1. a-In–Ga–Zn–O with cation ratio In:Ga:Zn = 4:2:3, Zn atom (bonded to 5 O; 2.57 Å from the defect) at an O vacancy holding two H (charge +2; as one H on metal and a hydroxyl; the missing O was bonded to 2 In and 2 Ga; nearest metals Ga at 1.8 Å, Ga at 2.2 Å, In at 2.4 Å, In at 2.5 Å and Zn at 3.5 Å): LAK on r²SCAN geometries (remark: such values missed their lab check; a learned potential made the glass) ⁶⁷Zn NMR quadrupolar coupling parameter C_Q 22.6 MHz
2. a-Ga-Zn-O (cation ratio Ga:Zn = 1:2), Zn atom (bonded to 4 O; 3.66 Å from the defect) at an O vacancy (charge +2; the missing O was bonded to 1 Ga and 3 Zn; nearest metals Ga at 2.1 Å, Zn at 2.2 Å, Zn at 2.4 Å, Zn at 3.1 Å and Zn at 3.1 Å): LAK on r²SCAN geometries (remark: such values missed their lab check; a learned potential made the glass) ⁶⁷Zn NMR quadrupolar coupling parameter C_Q 40.7 MHz
3. a-In–Ga–Zn–O with cation ratio In:Ga:Zn = 1:1:4, Zn atom (with a share of the trapped electrons; neighbours O at 1.93 and 2.03 Å; nearest metal Zn at 2.42 Å; 1.53 Å from the defect) at an O vacancy (charge 0; the missing O was bonded to 1 In and 3 Zn; nearest metals Zn at 1.5 Å, Zn at 1.7 Å, Zn at 1.8 Å, In at 2.3 Å and Zn at 3.3 Å): DFT-r2SCAN (remark: such values missed their lab check; a learned potential made the glass) ⁶⁷Zn NMR quadrupolar coupling parameter C_Q 39.0 MHz, quadrupolar asymmetry parameter η_Q 0.54
4. amorphous InGaZnO₄ generated with a cooling rate of 270 K/ps, Zn atom (bonded to 3 O at 1.84 to 1.97 Å), defect-free quenched configuration #3: LAK on r²SCAN geometries (remark: such values missed their lab check; a learned potential made the glass) ⁶⁷Zn NMR quadrupolar coupling parameter C_Q 48.3 MHz
5. amorphous In-Ga-Zn oxide (In:Ga:Zn = 5:1:3), Zn atom (neighbours O at 1.91, 1.98, 2.02 and 2.04 Å; nearest metal Zn at 2.99 Å; 3.75 Å from the defect) at interstitial H (charge +1; as a hydroxyl; nearest metals Zn at 2.4 Å, In at 2.5 Å, In at 2.8 Å, In at 3.0 Å and In at 3.1 Å): DFT-r2SCAN (remark: such values missed their lab check; a learned potential made the glass) ⁶⁷Zn NMR quadrupolar coupling parameter C_Q 37.4 MHz, quadrupolar asymmetry parameter η_Q 0.43
6. amorphous In-Zn oxide (In:Zn = 1:3), Zn atom (bonded to 4 O; 3.95 Å from the defect) at an O vacancy (charge 0; the missing O was bonded to 1 In and 3 Zn; nearest metals Zn at 1.7 Å, Zn at 1.9 Å, In at 2.2 Å, Zn at 2.4 Å and Zn at 3.1 Å): HSE06 on r²SCAN geometries (remark: such values missed their lab check; a learned potential made the glass; it may ionize in a larger cell) ⁶⁷Zn NMR quadrupolar coupling parameter C_Q 20.4 MHz
7. a-In–Ga–Zn–O with cation ratio In:Ga:Zn = 1:3:6, Zn atom (bonded to 4 O at 1.93 to 2.07 Å), defect-free quenched configuration #1: DFT-r2SCAN (remark: such values missed their lab check; a learned potential made the glass) ⁶⁷Zn NMR quadrupolar coupling parameter C_Q -17.5 MHz, quadrupolar asymmetry parameter η_Q 0.47
8. a-In–Ga–Zn–O with cation ratio In:Ga:Zn = 1:1:2, Zn atom (bonded to 3 O; to 4 O without the defect; 2.50 Å from the defect) at an O vacancy holding one H (charge +1; as H on metal; the missing O was bonded to 1 Ga and 2 Zn; nearest metals Ga at 1.8 Å, Zn at 2.0 Å, Zn at 2.5 Å, Zn at 3.5 Å and Zn at 3.7 Å): DFT-r2SCAN (remark: such values missed their lab check; a learned potential made the glass) ⁶⁷Zn NMR quadrupolar coupling parameter C_Q 47.1 MHz, quadrupolar asymmetry parameter η_Q 0.63
9. a-In–Ga–Zn–O with cation ratio In:Ga:Zn = 1:3:2, Zn atom (bonded to 4 O; 3.47 Å from the defect) at interstitial H (charge -1; as H on metal; nearest metals Ga at 1.6 Å, Ga at 2.5 Å, Zn at 2.8 Å, Zn at 2.9 Å and Zn at 3.4 Å): LAK on r²SCAN geometries (remark: such values missed their lab check; a learned potential made the glass; usually not the lowest form at this charge; includes a lasting rearrangement of the glass) ⁶⁷Zn NMR quadrupolar coupling parameter C_Q -19.1 MHz
10. a-In–Ga–Zn–O with cation ratio In:Ga:Zn = 2:3:1, Zn atom (bonded to 6 O; 3.32 Å from the defect) at interstitial H (charge -1; as H on metal; nearest metals Zn at 1.6 Å, Ga at 2.6 Å, Ga at 2.7 Å, Ga at 3.1 Å and Ga at 3.1 Å): DFT-r2SCAN (remark: such values missed their lab check; a learned potential made the glass; usually not the lowest form at this charge) ⁶⁷Zn NMR quadrupolar coupling parameter C_Q 22.7 MHz, quadrupolar asymmetry parameter η_Q 0.48
11. amorphous In-Zn oxide (In:Zn = 1:2), Zn atom (bonded to 5 O; to 4 O without the defect; 2.74 Å from the defect) at interstitial H (charge -1; as a hydroxyl; nearest metals Zn at 2.3 Å, Zn at 2.6 Å, Zn at 2.6 Å, Zn at 2.6 Å and Zn at 2.7 Å): DFT-r2SCAN (remark: such values missed their lab check; a learned potential made the glass; it may ionize in a larger cell; metals trap two of the electrons, and in HSE06 such forms are almost never as stable as charge +1) ⁶⁷Zn NMR quadrupolar coupling parameter C_Q 20.6 MHz, quadrupolar asymmetry parameter η_Q 0.13
12. a-In-Zn-O (cation ratio In:Zn = 1:1), Zn atom (bonded to 4 O; 3.08 Å from the defect) at an O vacancy holding two H (charge +2; as one H on metal and a hydroxyl; the missing O was bonded to 2 In and 1 Zn; nearest metals Zn at 1.9 Å, In at 2.0 Å, In at 2.3 Å, In at 3.2 Å and In at 3.4 Å): HSE06 on r²SCAN geometries (remark: such values missed their lab check; a learned potential made the glass) ⁶⁷Zn NMR quadrupolar coupling parameter C_Q -22.5 MHz
13. a-In–Ga–Zn–O with cation ratio In:Ga:Zn = 1:2:1, Zn atom (bonded to 5 O at 1.94 to 2.13 Å), defect-free quenched configuration #2: DFT-r2SCAN (remark: such values missed their lab check; a learned potential made the glass) ⁶⁷Zn NMR quadrupolar coupling parameter C_Q 22.4 MHz, quadrupolar asymmetry parameter η_Q 0.54
14. a-Ga-Zn-O (cation ratio Ga:Zn = 1:1), Zn atom (bonded to 4 O at 1.88 to 2.01 Å), defect-free quenched configuration #2: DFT-r2SCAN (remark: such values missed their lab check; a learned potential made the glass) ⁶⁷Zn NMR quadrupolar coupling parameter C_Q -19.3 MHz, quadrupolar asymmetry parameter η_Q 0.62
15. a-In–Ga–Zn–O with cation ratio In:Ga:Zn = 3:1:2, Zn atom (bonded to 5 O; to 3 O without the defect; 2.31 Å from the defect) at interstitial H (charge +1; as a hydroxyl; nearest metals Zn at 2.3 Å, Zn at 2.3 Å, In at 2.6 Å, In at 2.9 Å and In at 3.0 Å): HSE06 on r²SCAN geometries (remark: such values missed their lab check; a learned potential made the glass) ⁶⁷Zn NMR quadrupolar coupling parameter C_Q 31.3 MHz
16. amorphous In-Ga-Zn oxide (In:Ga:Zn = 1:4:1), Zn atom (bonded to 4 O at 1.99 to 2.07 Å), defect-free, quenched sample 1: r²SCAN with semicore states (remark: such values missed their lab check; a learned potential made the glass) ⁶⁷Zn NMR quadrupolar coupling parameter C_Q -20.3 MHz